RPBE//r2SCAN+rVV10 run on MgF2(110), ligand transfer F* + AlCl3 → Cl* + AlFCl2, which hands Cl to a top Mg atom (originally bonded to 5 F), 1.58 nm² cell (remark: not checked against measurements; the ligand ends on another atom) finished: reaction energy (from the most strongly bound state found to the separated products) = 1.29 eV
r2SCAN on r2SCAN+rVV10 geometries run on bare, unpassivated (-111) surface of the monoclinic polymorph of HfO2, N atom (bonded to 2 C and Sn, and to Hf of the surface; one of 2 alike) of intact adsorbed Sn(NMe2)4, 0.76 nm⁻² coverage finished: Bader charge of N (ground state) = -1.28 e, Bader charge of N (with the core hole, counting its charge) = -1.21 e, adsorbate's gain of Bader electrons with the core hole (which overstates the charge transfer) = 0.22, range of the initial-state N 1s shifts over the like atoms (highest less lowest) = 0.34 eV
LAK ΔSCF on r2SCAN geometries run on amorphous Al2O3 layer between (001)-oriented TiN electrodes with an additional 5.2 oxygen atoms per square nanometre, added Al atom (bonded to 6 O at 1.89 to 2.11 Å; 2.1 Å into the amorphous Al2O3 from the electrode's outer plane) at Al on N's site (2.1 Å into the amorphous Al2O3 from the electrode's outer plane) in a stack (remark: atoms' shifts narrowly missed their lab check; one small model of the interface; the stack has a lower, rebuilt form; includes a wider rearrangement of the stack; atoms move off their sites; the shift's zero is unsure by a few tenths of an eV; the frozen core made Al's shifts 12% off in test molecules) finished: core-level Al 2p binding-energy shift (relative to the mean line 3 to 5.5 Å from the metal in the amorphous Al2O3 without the defect) = 1.24 eV
a mean-field microkinetic model on rev-vdW-DF2 (worse than guessing on published processes) run on thermal atomic layer deposition of NiSi on the Ni/Si-terminated NiSi(111) surface using alternating bis(ethylcyclopentadienyl)nickel and SiH4 pulses, nickel precursor first, doses: 10 Pa for 2 s then 100 Pa for 10 s, with 5 s purges (remark: this model missed its lab check; growth from the precursor alone may be false; the model has no sink for the precursor's carbon, so any that stays limits growth; unlimited, CVD-like growth from an endless supply of gas, off the film's composition, with solid C favoured) finished: net Ni growth per cycle (400 °C) = 10 atoms/nm², net Si growth per cycle (400 °C) = 21 atoms/nm²
r²SCAN run on non-crystalline In–Ga–Zn oxide with [In]:[Ga]:[Zn] = 1:3:2, O atom (bonded to 1 In and 2 Ga; 2.81 Å from the defect) at interstitial H (charge +1; as a hydroxyl; nearest metals Ga at 2.4 Å, In at 2.5 Å, In at 2.5 Å, Zn at 2.7 Å and Ga at 2.9 Å) (remark: not checked against measurements; a learned potential made the glass; without the cell's charged background, about 0.2 eV higher per unit of positive charge; with the core hole its sign may differ) finished: initial-state O 1s binding-energy shift (relative to its element's mean in the defect-free film) = 0.09 eV, initial-state O 1s binding-energy shift (relative to the same atom without the defect) = -0.02 eV
LDA run on Ca-doped polar orthorhombic Hf0.75Zr0.25O2 (Pca2₁) with Ca on 6.25% of cation sites and charge-compensating vacancies on 3.12% of O sites, zero pressure, one Hf23Zr7Ca2O62 SQS (remark: not checked against measurements) finished: mean optical permittivity = 5.09
LAK on r2SCAN geometries run on non-crystalline In–Ga–Zn oxide with [In]:[Ga]:[Zn] = 3:2:1, O atom (bonded to 2 In and 1 Ga; to 3 In and 1 Ga without the defect; 3.87 Å from the defect) at an O vacancy holding one H (charge -1; as H on metal; the missing O was bonded to 3 In; nearest metals In at 1.9 Å, In at 2.0 Å, In at 2.4 Å, In at 3.0 Å and Ga at 3.5 Å) (remark: such values missed their lab check; a learned potential made the glass; metals trap two of the electrons, and in HSE06 such forms are almost never as stable as charge +1) finished: quadrupole coupling C_Q of ¹⁷O = 5.55 MHz
HSE06 run on In replacing Hf near the interface of an amorphous HfO2 layer on amorphous InGa3Zn2O8, in a-HfO2 at 0.4 Å from interface 1, site with 6 bonds to O, E_F set at the a-InGa3Zn2O8 valence-band edge, against tetragonal In and hcp Hf phases (remark: one site in one model; a hybrid's energy for a metal is a doubtful reference; not checked against measurements) finished: formation energy (charge 0) = 7.73 eV, formation energy (charge -1) = 9.05 eV
transition-state theory on r2SCAN+rVV10 run on a-Si2N2O slab carrying 1.7 NH2, 3.4 OH and 3.4 NH per nm² of surface, etch step (*O)2Si(OH)2 + H2O(g) + H2O(g) → (*O)Si(OH)3 + *OH + H2O(g) (H2O breaking the Si-O back bond, with a second H2O as the proton's relay; once the site has reacted with 1 H2O), reaction site: Si, initial bonds to O: 1.61, 1.62, 1.64 and 1.65 Å, bond broken: 1.65 Å, cell area: 1.18 nm² (remark: this method missed its lab check on barriers; a higher saddle may lie on the way; its edge-sharing tetrahedra may be unusually reactive; one patch of a glass that a learned potential made; one site of one small amorphous model; the reference surface relaxed to a lower form; the surface is metastable, as it has a lower form) finished: log10 of the rate constant of crossing the barrier in s⁻¹ (from the adsorbed state, 25 °C) = -10.7, log10 of the rate constant of crossing the barrier in s⁻¹ (from the adsorbed state, 250 °C) = -0.7, log10 of the rate constant of crossing the barrier in s⁻¹ (from the adsorbed state, 600 °C) = 4.6
ωB97M-V//ωB97X-D3(BJ) run on encounter complex in the gas-phase protolytic reaction of Al(C2H5)2Cl with HCl yielding Al(C2H5)Cl2 and C2H6, spin-zero state (remark: not checked against measurements) finished: enthalpy at 298 K relative to the separated reactants = -30.9 kJ/mol
r2SCAN with HSE06 band edges + a hydrogenic model with r2SCAN's band mass run on tetragonal lead titanate, K_i, best-case growth conditions for incorporation, μ_K = -1.68 eV with the elemental standard state as zero (remark: a lower state may be missing; not checked against measurements) finished: formation energy with Fermi level at valence band top (charge 0) = 5.67 eV
r2SCAN ΔSCF run on a-InGaZnO4 model prepared by cooling at 270 K/ps, O atom (of a hydroxyl; neighbours Ga at 1.85 Å (which has 4 O), Zn at 2.00 Å (4 O); H at 0.974 Å; 0.97 Å from the defect) at interstitial H (charge +1; as a hydroxyl; nearest metals Ga at 2.4 Å, Zn at 2.5 Å, Ga at 3.2 Å, Ga at 3.3 Å and In at 3.4 Å) (remark: a learned potential made the glass; without the cell's charged background, about 0.2 eV higher per unit of positive charge) finished: core-level O 1s binding-energy shift (relative to its element's mean in the defect-free film) = 2.08 eV
r2SCAN+rVV10 run on 6-atom Bi cluster on bare β-Si3N4(0001), lowest-energy non-flat-lying structure (remark: the surface is metastable, as it has a lower form) finished: shortest Bi-Bi distance within the cluster = 3.00 Å, shortest distance to a surface N atom = 2.19 Å, net Bader charge on the cluster = 2.28 e, net Hirshfeld spin moment on the cluster = 0.0 μB, adhesion energy against the free cluster frozen in this shape (positive if bound) = 13.20 eV
HSE06 on r2SCAN+rVV10 geometries run on tetragonal (P42/nmc) Hf0.75Zr0.25O2 with uncompensated O vacancies on 6.25% of the O sites, zero pressure, one Hf24Zr8O60 SQS (remark: not checked against measurements) finished: calculated band gap (counting any defect levels) = 1.31 eV
HSE06-D3(BJ)//r2SCAN+rVV10 run on (101) surface of α-cristobalite SiO2 with a single-silanol density of 4.9 nm⁻², etch step (*CH2)SiF(CH3)2 + H2O(g) → *CH3 + SiF(CH3)2(OH)(g) (H2O breaking the last Si-C back bond), 1.63 nm² surface cell finished: lowest unoccupied level of the slab (after the step, with any gaseous product gone, relative to vacuum) = -1.32 eV
r²SCAN run on Hf0.5Zr0.5O2 in the tetragonal P42/nmc phase with 12.5% titanium substitution on the cation sublattice, Hf14Zr14Ti4O64 SQS supercell, one configuration, matched to the polar phase's (111) plane at -2% biaxial strain, own lowest-energy orientation (remark: not checked against measurements; the tetragonal cell is distorted, and is tetragonal only on average) finished: shortest edge of the pseudocubic cell = 5.042 Å, middle edge of the pseudocubic cell = 5.044 Å, longest edge of the pseudocubic cell = 5.264 Å